crystal; space group; system; theory; remark; result
PtSrRa2O6; Fm-3m, no. 225; cesium dopant on a radium site, 1/8 substitution; DFT-HSE06; doubtful: the cells may be in different spin or electronic states, so their differences needn't come from the stated change; density of states within about 0.4 eV of the Fermi energy 0.467 states/eV per atom
AlNi5; P-62m, no. 189; (10-10) facet, film 14.9 angstroms in thickness; DFT-PBEsol; -; total magnetic moment per atom 0.2 μB per atom
ZrGeO4; C2/c; Mn substituting for Zr, 1 in 4; DD-RSH-CAM; -; "calculated widest gap in the density of states around EF 2.782 eV; calculated E_LUMO − E_HOMO 2.782 eV; total magnetization of the cell 3 μB; maximum local spin moment 3.599 μB"
NiPd2; Immm, no. 71; (010) facet, film 9.2 angstroms in thickness; DFT-HSE06; -; work function φ 4.7 eV
Al6Y; P4/nbm, no. 125; lanthanum dopant on an yttrium site, 1/4 substitution; r2SCAN+D3(BJ); -; density of states within about 0.4 eV of the Fermi energy 0.262 states/eV per atom
ordered Zn0.375Cd0.625Te; P1, no. 1; -; bond-order (force field); doubtful: it relaxed to a cell whose proportions differ from the given one's by over 8%; volume per atom 39 A^3/atom
HfSeH2; R-3m, no. 166; -; r2SCAN+D3(BJ); -; "a-axis length 3.477 angstrom; unit-cell parameter c 29.10 angstrom"
Fe3RuTa2; P6_3/mmc, no. 194; neutral tantalum antisite on the ruthenium site, 36 atoms per supercell, pure elements as reference; DFT-PBEsol; -; defect formation energy 0.7 eV